According to r2SCAN+U, NiFeF₆ in P1̄ has a density of 4.08 g/cm³ and an energy above competing phases of 24 meV/atom.